Computed values

Crystal; Case; Functional; Remark; Final-state energy relative to the isolated neutral dangling bond and gas-phase HCl [eV]
Si dangling bond with one Ge, one O and one Si neighbour near the interface of HfO₂/SiO₂ on (001)-oriented Si₀.₇₅Ge₀.₂₅ strained to Si; 0.6 Å into the Si0.75Ge0.25 from interface 1, the upper (001) face of Si0.75Ge0.25 against SiO2, total charge 0, reaction: Si• + HCl → Si-Cl + H; RPBE; "one path at one site in one model; the released atom ends up bonded, not free; an end point may not be fully relaxed; the products have a lower arrangement; not checked against measurements"; 0.79